compound, system, method, remark, nuclear quadrupole coupling constant (NQCC) of gallium-69 [MHz], Voronoi spin population of the atom [electrons]
wurtzite gallium nitride, "pair made of Ca substituting for Ga and Cd substituting for Ga (CaGa–CdGa), charge +1, spin 3/2, about C1 symmetry, nucleus: Ga with 4 N at 1.91 to 1.95 Å, 4.09 Å from the atom with the most spin", PBEsol on HSE06 geometries, a state with opposed spins is lower; the ground state is unsure, -7.30, 0.002